Simulation summary

Calculations on rhodium incorporated on the chromium sublattice in L12 Pt3Cr (Pm-3m, no. 221) (1 out of 8) with r2SCAN (remark: doubtful) yield a DOS within ~0.4 eV of EF of 1.156 states/eV per atom, a spin polarization P close to the Fermi level of 40.87 %, a M_tot per cell of 18.4 Bohr magnetons and a max. atomic spin moment ms of 3.185 Bohr magnetons.
Calculations on V substituting for Mo (site 1 of 3) in Mo3SnS7Te (P3m1) (1 in 9) with LDA yield a DOS within ~0.4 eV of EF of 0.171 states/eV per atom.
With PBEsol, we obtain for magnesium incorporated on the cobalt sublattice in orthorhombic CoSe2 (1 out of 8) a DOS within ~0.4 eV of EF of 0.637 states/eV per atom.
With vdW-DF2, we obtain for Ca2IrO4 (Cmmm) a DOS within ~0.4 eV of EF of 0.438 states/eV per atom.
Calculations on NiAs-type CoSb(11-20) (P63/mmc, no. 194) (5.7 Å thick) with LDA yield a DOS within ~0.4 eV of EF of 1.259 states/eV per atom, a spin polarization P close to the Fermi level of -33.07 % and a max. atomic spin moment ms of 0.713 Bohr magnetons.
With vdW-DF-cx, we obtain for Ag19AuSn8 (P1) a DOS within ~0.4 eV of EF of 0.315 states/eV per atom.
Calculations on a neutral gallium-on-hafnium antisite defect in Ga5MoHf2 (I4/mmm, no. 139) (32-atom simulation cell) with r2SCAN yield a DOS within ~0.4 eV of EF of 0.437 states/eV per atom.
With r2SCAN+rVV10, we obtain for S substituting for N (site 5 of 6) in Hf3Zr2TaN6 (P3m1) (1 in 24) a DOS within ~0.4 eV of EF of 0.267 states/eV per atom.
With vdW-DF-C09, we obtain for kotulskite (PdTe) a DOS within ~0.4 eV of EF of 0.504 states/eV per atom.
Calculations on palladium incorporated on the silver sublattice in AgCr2Se4 (I41/amd, no. 141) (1 out of 4) with OFR2 yield a DOS within ~0.4 eV of EF of 0.401 states/eV per atom, a spin polarization P close to the Fermi level of 44.39 %, a M_tot per cell of 20.88 Bohr magnetons and a max. atomic spin moment ms of 2.909 Bohr magnetons.
With MS0, we obtain for Al4Pt3Rh (R3, no. 146) a DOS within ~0.4 eV of EF of 0.417 states/eV per atom.
Calculations on Sc substituting for Ca (8-fold site) in Ca4MgAg5 (P4/mmm) (1 in 16) with r2SCAN yield a DOS within ~0.4 eV of EF of 0.561 states/eV per atom.